Computed values

1. hydroxylated α-Al$_{2}$O$_{3}$(0001) surface with 15.3 bridging OH groups per nm², Si atom (in C2H7OSi; bonded to O and 2 C, and to O of the surface) of the adsorbed product of the step O-SiMe2(NMe2)* + H2O → O-SiMe2(OH)* + HNMe2 (earlier: SiMe2(NMe2)2 binds at O-H and loses NMe2 as HNMe2), coverage 0.73 × 10¹⁴ cm⁻²: r²SCAN ΔSCF on r²SCAN+rVV10 geometries (remark: its lab check passed, but had no case like this; the product may have lower forms) core-level Si 2p3/2 binding energy (from the vacuum level of the adsorbate-free surface, calibrated to one measured line) 105.44 eV
2. bare, unpassivated NiSi(010) (space group No. 62, Pnma setting, b shortest), surface Si atom (bonded to 4 Ni and Si, and to S of the adsorbate; level with the adsorbate-free surface's top heavy atom) beside intact adsorbed thiophene, coverage 0.89 × 10¹⁴ cm⁻²: r²SCAN ΔSCF on r²SCAN+rVV10 geometries (remark: its lab check passed, but had no case like this; the thin slab distorts; the surface is metastable, as it has a lower form) core-level Si 2p3/2 binding energy (from the Fermi level, calibrated to one measured line) 99.59 eV, core-level Si 2p3/2 binding-energy shift (relative to the substrate's own line) 0.03 eV, initial-state part of the Si 2p3/2 shift (relative to the substrate's own line) 0.07 eV, final-state (screening) part of the Si 2p3/2 shift (relative to the substrate's own line) -0.04 eV